* Sr2GeO4 (Pna21): HSE06 calculated direct gap Eg^dir 5.44 eV, theoretical density 4.93 g/cm³, energy above the convex hull of competing phases -44 meV atom⁻¹
* Zn2Te3O8 (C2/c, monoclinic): HSE06 calculated direct gap Eg^dir 4.75 eV
* Ag2HgSiTeS3 (Cm, monoclinic): HSE06 calculated direct gap Eg^dir 1.33 eV
* Ba2MgO3 (C2/c, monoclinic): HSE06 calculated direct gap Eg^dir 5.10 eV, theoretical density 5.44 g/cm³, energy above the convex hull of competing phases 30 meV atom⁻¹